DFT results

compound  symmetry  case  method  remark  result  expt.
La2AuCu  Pmn21  (110) surface, 7.9 Å film  LDA  -  work function 3.21 eV  -
FeNi5Ga2  I4/mmm  -  PBEsol  -  elastic constant C13 177.9 GPa; elastic constant C33 243.4 GPa; elastic constant C44 123.5 GPa; maximum site-projected spin moment 2.920 μ_B; Hill-averaged Poisson ratio 0.322; vL (polycrystal) 5.814 km/s  -
(001) orthorhombic Ta5W6Mo surface  Immm  13.5 Å film  HSEsol  -  average DOS within approximately ±0.2 eV of the Fermi level 0.578 states/eV per atom  -
(110) monoclinic InNbO4 surface  C2/m  11.1 Å film  HSE06  -  calculated energy band gap 4.95 eV  -
tetragonal YSc4  I4/mmm  neutral Y vacancy defect, 25-atom cell, Y-rich  vdW-DF3-opt1  doubtful: it includes the strain energy of another functional's geometry  E_f 1.81 eV  -
(010) monoclinic MgZn3SSe3 surface  Cm  8.0 Å film  PBEsol  -  γ_surf 0.41 J/m^2  -
orthorhombic K2HgTe2  Ibam  substitutional Sb on the Te site, 1 in 12  HSE06  -  unit-cell parameter a 7.389 Å; b-axis length 14.33 Å; unit-cell edge length c 7.448 Å; ⟨d⟩ from the doped site to its 2 NNs 2.785 Å; ΔV_atom/V_atom 0.225 %  -
(001) monoclinic MgZn2 surface  C2/c  4.8 Å film  LDA  doubtful: it includes the strain energy of another functional's geometry  γ_surf 0.64 J/m^2  -
α-Fe2O3  R-3c  (11-20) surface, 7.0 Å film  r²SCAN  -  electron affinity 5.70 eV  Fe2O3 (α, R-3c): electron affinity 4.5 eV
triclinic Mg2CdHg5Se2Te6  P1  -  r²SCAN  -  average nearest-neighbor distance around Hg (CN = 4) 2.804 Å  -
monoclinic Ti3RhCo8  P2/m  -  PET-OMat-S (machine-learned potential)  -  Voigt–Reuss–Hill shear modulus 81.12 GPa; isotropic Young's modulus in the Voigt–Reuss–Hill (VRH) scheme 211.6 GPa; Hill-averaged Poisson ratio 0.304; vL (polycrystal) 5.843 km/s; S-wave velocity of the polycrystalline material 3.101 km/s; Debye temperature from elastic wave velocities 453.5 K  -
BeZnTe2  I-42d  (110) surface, 6.2 Å film  WC  doubtful: it includes the strain energy of another functional's geometry  γ_surf 0.52 J/m^2  -